DFT results

We ran a learned potential on a-Se-As-Si (24 at.% As and 20 at.% Si, balance Se) and found that its dens. is 3.507 g/cc, its atomic number density ρ<sub>0</sub> is 31.14 atoms/nm³ and its ⟨r⟩ is 2.643.

We ran r2SCAN on amorphous zirconium lead titanium oxide (Zr<sub>0.51</sub>Pb<sub>0.29</sub>Ti<sub>0.2</sub>O<sub>1.71</sub>) (remark: a learned potential made the glass) and found that its total dielectric constant (electronic + ionic) is 22.7.

We ran r²SCAN+rVV10 on amorphous C78Si17N5 at 2.451 g/cm³ (remark: a learned potential made the glass) and found that its Young modulus is 232 GPa, its ⟨CN⟩ is 3.29, its average bond distance is 1.619 Å, its energy of formation ΔE<sub>f</sub> is 0.461 eV per atom and its pressure is 0.042 GPa.

When a-Zn-W-Hf-O (cation ratio Zn:W:Hf = 79:16:5) is calculated with r²SCAN+rVV10 (remark: a learned potential made the glass), the dens. is 6.387 g/cc, the Young modulus is 86.1 GPa, the mean coordination of the cations is 4.55, the average bond distance is 1.975 Å and the energy of formation ΔE<sub>f</sub> is -1.89 eV per atom.